First-principles data

Q: What does DFT-r2SCAN give for FeGa2Se4 (No. 111) (at 600 K)?
A: The force from third-order IFCs as % of that from second-order IFCs at classical thermal displacements is 26, the percentage share of four-phonon interactions in the scattering of heat-conducting phonons is 16 and the coherence contribution to lattice thermal conductivity in percent is 2.

Q: What does DFT-r2SCAN give for Zn3BeS4 (No. 160) (at 300 K)?
A: The force from third-order IFCs as % of that from second-order IFCs at classical thermal displacements is 19, the percentage share of four-phonon interactions in the scattering of heat-conducting phonons is 11 and the coherence contribution to lattice thermal conductivity in percent is 2.

Q: What does DFT-r2SCAN give for Ca2MnAlSe5 (No. 36) (at 300 K)?
A: The force from third-order IFCs as % of that from second-order IFCs at classical thermal displacements is 21, the percentage share of four-phonon interactions in the scattering of heat-conducting phonons is 11 and the coherence contribution to lattice thermal conductivity in percent is 22.

Task: estimate the r²SCAN+U result for LuNiO3 (P21/c) (at 600 K).
Answer: force from third-order IFCs as % of that from second-order IFCs at classical thermal displacements 22, percentage share of four-phonon interactions in the scattering of heat-conducting phonons 13 and coherence contribution to lattice thermal conductivity in percent 21

Task: estimate the r²SCAN+rVV10 result for ZrOTe (No. 129) (at 600 K).
Answer: force from third-order IFCs as % of that from second-order IFCs at classical thermal displacements 21, percentage share of four-phonon interactions in the scattering of heat-conducting phonons 8 and coherence contribution to lattice thermal conductivity in percent 3

Q: What does DFT-r2SCAN give for Gd3Cu3Sb4 (I-43d) (at 600 K)?
A: The force from third-order IFCs as % of that from second-order IFCs at classical thermal displacements is 24, the percentage share of four-phonon interactions in the scattering of heat-conducting phonons is 8 and the coherence contribution to lattice thermal conductivity in percent is 17.

Task: estimate the r²SCAN+rVV10 result for Y2CBr2 (R-3m) (at 600 K).
Answer: force from third-order IFCs as % of that from second-order IFCs at classical thermal displacements 24, percentage share of four-phonon interactions in the scattering of heat-conducting phonons 10 and coherence contribution to lattice thermal conductivity in percent 5

Q: What does DFT-r2SCAN give for SrGaAsO (P63mc) (at 300 K)?
A: The force from third-order IFCs as % of that from second-order IFCs at classical thermal displacements is 19, the percentage share of four-phonon interactions in the scattering of heat-conducting phonons is 9 and the coherence contribution to lattice thermal conductivity in percent is 1.